Simulation summary

NaCa2AsO [P4/mmm] / DFT-LDA / G_VRH 54.68 GPa / polycrystalline Young's modulus (Hill) 130.1 GPa / elastic stiffness coefficient c11 153.7 GPa / elastic stiffness coefficient c12 40.76 GPa / elastic stiffness coefficient c13 22.43 GPa